At the r²SCAN+SOC level, the (100) surface of ZrTa2N (P4/nmm) (9.9 Å film) shows an electronic density of states near the Fermi level (within about 0.2 eV) of 0.669 states/eV per atom.

At the HSE level, the (010) Pt2B surface (Fddd) (4.3 Å film) (remark: doubtful) shows an electronic density of states near the Fermi level (within about 0.2 eV) of 0.458 states/eV per atom.

According to GGA-PBEsol, the (10-11) Pt2PdIn4 surface (R-3m) (7.2 Å film) (remark: doubtful: the k-mesh, or the interpolation on it, may be too coarse) has an electronic density of states near the Fermi level (within about 0.2 eV) of 0.440 states/eV per atom.

According to GGA-PBEsol, the (11-20) CoNi surface (P-6m2) (7.3 Å film) has an electronic density of states near the Fermi level (within about 0.2 eV) of 1.428 states/eV per atom, a spin polarization ratio near the Fermi energy of -73.50 % and a largest local magnetic moment (spin contribution) of 1.971 μ_B.